First-principles data

Compound & Space group & System & Functional & Remark & Result \\
\hline
SrNiSi$_{3}$ & #107 & DFT-r2SCAN optimised crystal structure & r²SCAN+SOC + Boltzmann transport with a constant mean free path & the same calculation in r2SCAN missed its lab check & apparent carrier concentration from the magnitude of the mean Hall coefficient at 295 K 5.52 ×10²² cm⁻³; ratio of Hall mobility to mean free path (in nm) at 295 K 0.737 cm² V⁻¹ s⁻¹ \\
AlB2-type magnesium diboride & #191 & - & PBEsol + Boltzmann transport with electron-phonon scattering & the same calculation in r2SCAN missed its lab check on Hall coefficients for a constant mean free path; the phonons aren't converged & initial slope dρ_H/dB of the ordinary Hall resistivity for B ∥ a at 295 K (negative if electron-like) -0.397 ×10⁻¹⁰ m³/C; low-field ordinary Hall coeff. (295 K, B ∥ c, n-type negative) 1.61 ×10⁻¹⁰ m³/C; directional mean of the ordinary Hall coefficient for ω$_{cτ}$ ≪ 1 at 295 K (R$_{H}$ < 0 for electrons) 0.272 ×10⁻¹⁰ m³/C; 295 K Hall mobility calculated from directional means (phonon scattering only) 4.8 cm² V⁻¹ s⁻¹ \\
tetragonal PTO & #99 & Co$_\text{Pb}$ defect & r2SCAN meta-GGA & this charge state isn't settled & shortest Co–O separation, defect charge 0 2.00 Å; distance of the Co atom from the lattice site, charge 0 0.92 Å; shortest Co–O separation, defect charge -1 1.95 Å; distance of the Co atom from the lattice site, charge -1 1.53 Å \\
amorphous InGaZnO$_{4}$ (6.9 OH/nm²) & - & etch step *Ga + *OH + HF(g) + HF(g) → *Ga-F + HF(g) + H2O(g) (HF turning OH into H2O, with a second HF as the proton's relay, with its F going to Ga), cell area 1.16 nm² & r²SCAN+rVV10 & one patch of a glass that a learned potential made; the saddle covers only a later part of the step; the surface is metastable, as it has a lower form & interatomic Ga-F distance in the activated complex (bond made by the reaction) 2.30 Å; interatomic F-H distance in the activated complex (bond made by the reaction) 1.00 Å; interatomic O-H distance in the activated complex (bond made by the reaction) 0.98 Å; r‡(F-H), shorter of two cleaved bonds 1.37 Å; F-H interatomic distance at the saddle point, longer of two bonds the reaction breaks 1.71 Å; r(O-Ga) at the TS, bond broken 1.92 Å \\
AlH(NH$_{2}$)⁻ formation through loss of neutral NH$_{2}$ in DEA to gaseous AlH(NH$_{2}$)$_{2}$ & - & - & PBE0-D3(BJ)//ωB97X-D3(BJ) & not checked against measurements & thermochemical onset at 0 K 3.52 eV \\
ferroelectric orthorhombic hafnia & - & Ni$_\text{i}$ defect, at the lowest point of the migration energy curve & DFT (PBEsol) & not checked against measurements & algebraically smallest eigenvalue of P$_{ij}$, the elastic dipole tensor, in the 0 charge state (positive if the crystal expands) 7.2 eV; middle principal value of the elastic dipole tensor P$_{ij}$ at q = 0 (positive = expands the crystal) 11.0 eV; elastic dipole tensor, max. principal value (q = 0, > 0 for expansion) 13.5 eV \\
amorphous In-Ga-Zn-O (In:Ga:Zn = 2:1:3) & - & O atom (bonded to 1 Ga and 3 Zn; 3.09 Å from the defect) at an O vacancy (charge 0; the missing O was bonded to 2 In, 1 Ga and 1 Zn; nearest metals Ga at 1.7 Å, In at 2.1 Å, In at 2.4 Å, Zn at 2.7 Å and Zn at 2.9 Å) & HSE06 on r²SCAN geometries & such values missed their lab check; a learned potential made the glass; it may ionize in a larger cell & nuclear quadrupole coupling constant C_Q of ¹⁷O 1.83 MHz \\
reaction Al(CH3CH(CH2)CH3)2(Me-amd)* → Al(CH3CH(CH2)CH3)2* + Me-amd* on Al-terminated RuAl(100) & - & Me-amd: N,N'-dimethylacetamidinate & RPBE//rev-vdW-DF2 & no saddle was found on the path; the top lies below the separated reactants or products & barrier along the proposed path, relative to the gas-phase reactant 0.25 eV \\
unsupported monoclinic θ-Al$_{2}$O$_{3}$(001) film (C2/m, 6 cation layers) & - & indexed on a 11.8 × 2.9 × 5.6 Å cell, 2×1 cell, with 1 × (O added as a peroxide) on each face per 34 Å² cell & r²SCAN+rVV10 & not checked against measurements & mean cation–O bond length for 2-coordinate O at the surface 1.79 Å; average Bader charge of 2-fold coordinated surface O -1.61 e; mean cation–O bond length for 3-coordinate O at the surface 1.86 Å; average Bader charge of 3-fold coordinated surface O -1.65 e; mean cation–O bond length for 4-coordinate O at the surface 1.91 Å; average Bader charge of 4-fold coordinated surface O -1.68 e \\
HF attack on a SiF$_{3}$-GeH$_{3}$ cluster representing SiGe with Si–Ge bond rupture in aqueous medium & - & plus 3 explicit H2O, etchant conc. 1 M, proceeding associatively & ωB97M-V/SMD//B3LYP-D4 & this method missed its lab check; a lower path may exist; ωB97M-V's barriers for Ge and SiGe are far above those from measured etch rates & gas-phase ΔE$_{el}$ part of the activation Gibbs energy at 25 °C 112.1 kJ mol⁻¹; implicit-solvent correction to the activation free energy at 25 °C -69.6 kJ mol⁻¹; zero-point energy contribution to the Gibbs free energy of activation at 25 °C 0.3 kJ mol⁻¹; ΔH‡_thermal (25 °C, excl. ZPE) 3.7 kJ mol⁻¹; activation entropy term −TΔS‡ at 25 °C 41.2 kJ mol⁻¹ \\
the reaction SiClCH3* → CH3* + SiCl* on Si-terminated tetragonal MoSi2(112) & - & - & rev-vdW-DF2 & - & d$_{TS}$(C-Si), breaking bond 2.14 Å; ν‡ (magnitude of the imaginary frequency, fixed slab) 164 cm⁻¹; net adsorbate charge at the transition state from Bader analysis -0.32 e; zero-point energy correction to the forward activation energy -0.05 eV \\
GeCl$_{4}$(ads) on TiN(111) with NH termination, one NH on every next nitrogen lattice site & - & coverage 1.08 per nm², reacted: split into GeCl3 (unbound) and Cl (on Ti), 1 Ge-Cl bond opened & r²SCAN+rVV10 & not checked against measurements; an idealized termination; other products may be lower & reactive adsorption energy from the gas (negative if exothermic) -1.69 eV \\
Co on Se's site in free-standing monolayer 2H-WSe2 & - & - & rev-vdW-DF2 & not checked against measurements & formation energy when neutral (from hcp Co and solid Se) 3.80 eV \\
bond scission in a free SnCl$_{3}$(NiPr$_{2}$) molecule to form SnCl$_{3}$ and NiPr$_{2}$ & - & - & r²SCAN-D4//ωB97X-D3(BJ) & not checked against measurements & BDE(0 K) 2.19 eV \\
the reaction IrCl3* + Al* → IrCl2* + AlCl* on Ir(111) & - & - & harmonic transition-state theory on r²SCAN+rVV10//rev-vdW-DF2 & the same calculation in rev-vdW-DF2 missed its lab check on barriers; a bond is so stretched that an adsorbate may be little more than its pieces & log10 of the site-normalized backward rate constant in s⁻¹ at unit coverages, 300 °C -0.2 \\
amorphous In-Ga-Zn-O (In:Ga:Zn = 5:1:3) & - & Ga atom (bonded to 4 O at 1.83 to 1.90 Å), pristine structure from quench run 2 & LAK on r²SCAN geometries & such values missed their lab check; a learned potential made the glass & C_Q (e²qQ/h) of ⁷¹Ga 16.5 MHz \\
4H-silicon carbide & - & (B$_\text{Si}$ + B$_\text{Si}$) complex, global-minimum configuration found for each charge state & r2SCAN meta-GGA & not checked against measurements & relaxation volume in charge state 0 -9.7 Å^3; slope of the defect formation energy versus biaxial strain in the (001) plane (tensile positive) for charge state 0 248 meV/%; lowest slope of formation energy vs. tensile strain among defect orientations, uniaxial stress along [100], charge 0 63 meV/%; dE_f/dε for uniaxial stress ∥ [100] (ε > 0 in tension, q = 0, max. over orientations) 131 meV/% \\
rearranged form of α-cristobalite SiO2(101) with NH2 & - & recoil ejection of O from the surface, kick along the outward normal to the O atom, which has 2 O-Si bonds to the surface and lies 2.29 Å below the highest atom, 1.63 nm² cell at 0 K & r²SCAN molecular dynamics & not checked against measurements & minimum recoil kinetic energy needed to escape the surface 11.7 eV; minimum recoil energy for ejection over the removal energy at frozen geometry 1.24 \\
Langmuir–Hinshelwood reaction of H$_{2}$O* with O* giving 2 OH* on Co/Si-terminated CoSi$_{2}$(110) & - & - & r²SCAN+rVV10//rev-vdW-DF2 & not checked against measurements & reaction energy for separately adsorbed reactants and products -0.24 eV \\
F at the Σ5 (210)[001] symmetric tilt grain boundary in fcc Rh & - & interstitial, 3.1 solute atoms/nm² & r2SCAN meta-GGA & the solute changed the boundary's structure & shortest F–Rh interatomic distance 2.18 Å; net atomic charge of the F solute from Bader analysis -0.69 e; change in grain boundary normal expansion with respect to the clean boundary 0.27 Å \\
formation of the Br⁺ fragment ion from gaseous SiH$_{2}$Br⁺ by neutral loss of SiH$_{2}$ & - & - & ωB97M-V//ωB97X-D3(BJ) & not checked against measurements & ΔE$_{diss}$(0 K) 6.87 eV \\
gas-phase dissociative electron attachment e⁻ + GaEt3 → GaEt2 + C2H5⁻ & - & - & B2GP-PLYP-D3(BJ)//ωB97X-D3(BJ) & not checked against measurements & thermochemical onset at 0 K 3.30 eV \\
the reaction SiCl* → Cl* + Si* on W(110) & - & - & rev-vdW-DF2 & not checked against measurements & reaction energy for separately adsorbed reactants and products -0.70 eV \\
NH$_{2}$/NH-terminated amorphous Si$_{3}$N$_{4}$ (4.3 NH$_{2}$/nm², 4.3 NH/nm²) & - & reaction [C5H7O2]* + HfI4 → I* + [C5H7O2]HfI3 at a full inhibitor layer of acetylacetone (enol) (bound by Hacac + NH2* → C5H7O2* + NH3; 3.4 per nm²), less one molecule per cell,, 1.16 nm² surface unit cell, gas-phase pressure of 10 Pa & transition-state theory on HSE06-D3(BJ)//r²SCAN+rVV10 & not checked against measurements; its edge-sharing tetrahedra may be unusually reactive; one patch of a glass that a learned potential made; the slab has a lower form; with estimated vibrations & activation energy for reaction out of the adsorbed state from the Arrhenius equation at 250 °C 2.11 eV; log10 of the first-order rate constant for reaction of the adsorbed species, in s⁻¹, at 250 °C -7.2; log10 of the back-reaction rate constant in s⁻¹ at 250 °C -4.6; E$_{a}$ for desorption of the gaseous product (Arrhenius, 250 °C) 0.96 eV; log10 of the desorption rate constant of the gaseous product in s⁻¹ at 250 °C 10.3; log10 of the reaction probability at 250 °C -8.7 \\
Sb adsorbed on free-standing single-layer GaS & - & - & rev-vdW-DF2 & - & stable charge state at midgap Fermi level 0.00 e \\
model 2 of the a-SiO$_{2}$/a-InGaZnO$_{4}$ interface with a nearby oxygen vacancy & - & distance to interface 2 = 5.5 Å, in a-InGaZnO$_{4}$, nearest neighbors 3 × Ga, 1 × In & r2SCAN meta-GGA & one site in one model; one charge is only metastable; the glass itself may hold the carrier; not converged with the cell's size; a lower structure may be missing; the same calculation in HSE06 missed its lab check & thermodynamic transition level ε(+2/0) relative to the valence band maximum of amorphous InGaZnO$_{4}$ 2.48 eV \\
gas-phase EI fragmentation pathway PtBr(CO)$_{2}$ + e⁻ → Pt(CO)$_{2}$ + Br⁺ + 2e⁻ & - & - & B2GP-PLYP-D3(BJ)//ωB97X-D3(BJ) & not checked against measurements & thermochemical onset at 0 K 13.18 eV \\
Mn at the Σ5 (310)[001] symmetric tilt grain boundary in fcc Cu & - & occupying Cu lattice sites, 2.47 solutes per nm² & LDA + Landauer transport & the same calculation in r2SCAN missed its lab check on pure metals' clean boundaries; the functionals differ widely on the added resistance; what a magnetic solute adds depends strongly on the functional; may not be converged & RA_↑ 0.315 fΩ m²; spin-down specific resistance 0.594 fΩ m² \\
aluminum nitride & - & (H$_\text{i}$ + Ga$_\text{Al}$) complex, charge +1, Cs symmetry, local vibrational mode: the only one, mainly a stretch of N-H & r2SCAN meta-GGA & the structure may be metastable in r2SCAN & 1D anharmonic fundamental frequency along this mode 3468 cm⁻¹; anharmonic first-overtone frequency 6831 cm⁻¹; ν$_{anh}$(0→1) with D replacing H 2545 cm⁻¹; anharmonic H/D frequency ratio 1.363; relative anharmonic correction to the harmonic frequency -3.2 % \\
Ni(cyclo[CCHCHCHCH]) adsorbed on Al/Ni-terminated NiAl(110) precovered with 3.2 I per nm² & - & 0.94 nm² cell & r²SCAN+rVV10//rev-vdW-DF2 & the same calculation in rev-vdW-DF2 missed its lab check on clean surfaces & ΔE$_{f}$ (vs. Ni(s), CH$_{4}$(g), H$_{2}$(g)) 6.82 eV \\
TaCpN(CO) adsorbed on N-terminated ε-TaN(10-11) & - & - & rev-vdW-DF2 & - & d$_{max}$(C-C) within the adsorbate 1.43 Å; length of the C–O bond in the adsorbed state 1.34 Å; length of the Ta–N bond in the adsorbed state 2.05 Å \\
Br-passivated 2×1 Si(100) surface with each dimer atom capped by a single Br & - & one impact of a neutral 50 eV Ar atom, incident along the normal, aimed at a point 0.1 Å from the highest atom, which is Br, on a line that passes 0.10 Å from Br 2.1 Å above the top and 0.70 Å from Si at the top, slab at 0 K, depths below the host's highest atom, negative above it & r²SCAN molecular dynamics & one trajectory, not a mean & slab KE at t = 0.8 fs 0.00 eV; slab KE at t = 5 fs 0.00 eV; slab KE at t = 9.2 fs 0.00 eV; slab KE at t = 13.5 fs 0.08 eV; slab KE at t = 19.5 fs 8.85 eV; slab KE at t = 33.1 fs 35.44 eV \\